Q: What does AM05 give for a neutral O vacancy (5-fold site) in LiBa4Ta3O12 (space group Im-3m) (40-atom cell) (remark: doubtful: the moment doesn't fit the electron count, so bands are partly filled on this k-mesh)?
A: The calculated largest energy gap near the Fermi level is 2.329 eV and the calculated E_LUMO − E_HOMO is 0.000 eV.

Q: What does HSE06 give for ordered Na0.625Li0.375 (space group Im-3m, #229)?
A: The electronic density of states near the Fermi level (within about 0.4 eV) is 0.421 states/eV per atom.

Task: estimate the SevenNet-0 (machine-learned potential) result for TaTiNi10 (space group C2/m, #12).
Answer: G_Hill 68.71 GPa, VRH Young's modulus 186.5 GPa, highest Γ-point phonon frequency of the simulation cell 269.7 cm^-1, mixing enthalpy with respect to Cmmm TaNi5 and Cmmm TiNi5 0.004 meV per atom, VRH Poisson's ratio 0.357 and speed of sound (longitudinal, polycrystalline) 5.609 km s⁻¹

Q: What does r2SCAN give for the (101) surface of Sr4AuGa (space group P4/mmm, #123) (film thickness 11.1 Å) (remark: doubtful: it includes the strain energy of another functional's geometry)?
A: The surface energy per unit area is 0.71 J/m².

Q: What does PBEsol give for Ni substituting for Al in BaSrPdAl (space group R3m, #160) (1 out of 7)?
A: The energy of substitution is 0.69 eV.

Task: estimate the HSE06 result for the (110) surface of LuZn2 (space group Imma, #74) (film thickness 5.5 Å) (remark: doubtful: it includes the strain energy of another functional's geometry).
Answer: surface energy per unit area 1.49 J/m²

Q: What does PBEsol give for Ru substituting for Sn in stannite Cu2CdSnSe4 (space group I-42m, #121) (1 out of 4) (remark: doubtful)?
A: The total magnetic moment per cell is 0.220 μB and the maximum site-projected spin moment is 0.078 μB.

Q: What does PET-OMat-S (machine-learned potential) give for a neutral As vacancy (site 4 of 6) in B8PAs6Sb (space group Cm, #8) (pure-element reservoirs, 32-atom supercell)?
A: The ΔEf is 5.41 eV.

Q: What does SevenNet-l3i5 (machine-learned potential) give for YZnNiGe2 (space group I-4m2, #119) (remark: without LO-TO splitting)?
A: The highest-frequency Γ mode without LO–TO splitting is 243 cm^-1.

Task: estimate the optPBE-vdW result for a two-dimensional structure of PuI3 (space group Cmcm, #63) (2L) (remark: doubtful).
Answer: electronic density of states near the Fermi level (within about 0.2 eV) 1.706 states/eV per atom and spin polarization around the Fermi energy 100 %

Q: What does PBEsol give for the (101) surface of VCo4Al5 (space group P4/mmm, #123) (film thickness 11.0 Å)?
A: The magnetic moment per atom is 0.17 μB/atom.

Q: What does HSE12s give for the (10-11) surface of SrMg2P2O8 (space group P-3, #147) (film thickness 11.8 Å)?
A: The calculated direct gap Eg,dir is 6.313 eV.